crystal & symmetry & case & theory & result \\
\hline
TaMnNi2 & I4/mmm & - & r2SCAN-L & volume 12.7 Å³ per atom \\
CrIrNi & P2_1/m & - & MACE-MPA-0 (machine-learned potential) & shear modulus (Hill average) 113.9 GPa; Young's modulus (Hill average) 295.2 GPa; Poisson's ratio (Hill average) 0.295; longitudinal speed of sound in a polycrystal 5.365 km/s; transverse speed of sound in a polycrystal 2.892 km/s; elastic Debye temperature 416.3 K \\
CsKCAs2 & Cm & 1 + 1 superlattice & r2SCAN+D3(BJ) & volume 35.6 Å³ per atom \\
ZrNbC & P3m1 & 1 + 1 superlattice & r2SCAN & volume 15.5 Å³ per atom \\